DFT results

With r2SCAN, we obtain for a (110)-oriented surface of CaMgRe2O6 (Pmc21) a surface energy of 1.3 J/m2.
Calculations on a (11-20)-oriented surface of ZrNb3Mn6Fe2 (P3m1) with r2SCAN yield a surface energy of 2.2 J/m2.
With r2SCAN, we obtain for a (110)-oriented surface of Nb6BiSb (Fmmm) a surface energy of 1.4 J/m2.
With r2SCAN, we obtain for the (10-10) surface of Li2O (P63/mmc) (remark: perhaps lowered by a distortion) a surface energy of 2.0 J/m2.
Calculations on a (40-1)-oriented surface of FeBrCl2 (C2/c) with r2SCAN+U+rVV10 yield a surface energy of 0.2 J/m2.
With r2SCAN, we obtain for a (031)-oriented surface of divanadium phosphide (Amm2) a surface energy of 2.2 J/m2.
With r2SCAN, we obtain for a (01-12)-oriented surface of rhodium(III) sulfide (R-3c) a surface energy of 0.8 J/m2.
With r2SCAN, we obtain for a (10-11)-oriented surface of Mn3Ir4Ge (R-3m) a surface energy of 1.7 J/m2.